Computed values

With DD-r2SCANH with spin-orbit coupling, we obtain for monoclinic MgSbO2Cl [P21/m] an Eg^dir − Eg (DD-r2SCANH) of 0.43 eV.